Computed values

InZrSe3 (R-3)
functional: r2SCAN
remark: or more
maximum directional electron effective mass: 50 m0

LiSrYH4F2 (I4mm)
functional: r2SCAN
remark: or more
maximum directional electron effective mass: 50 m0

K6NaMg7H8F13 (Pmm2)
functional: r2SCAN
remark: or more
maximum directional electron effective mass: 50 m0
hole effective mass in the heaviest direction: 50 m0

HfTa7SbTeO25 (Amm2)
functional: a calculation of effective masses (r2SCAN on HSE06's structure, without spin-orbit coupling)
remark: or more
maximum directional electron effective mass: 50 m0
hole effective mass in the heaviest direction: 50 m0

Ti3GeO8 (P-4m2)
functional: a calculation of effective masses (r2SCAN on HSE06's structure, without spin-orbit coupling)
remark: or more
maximum directional electron effective mass: 50 m0

AlTa8IO25 (I-4)
functional: a calculation of effective masses (r2SCAN on HSE06's structure, without spin-orbit coupling)
remark: or more
maximum directional electron effective mass: 50 m0

Sr3AgHBrF3 (Imm2)
functional: r2SCAN
remark: or more
maximum directional electron effective mass: 50 m0
hole effective mass in the heaviest direction: 50 m0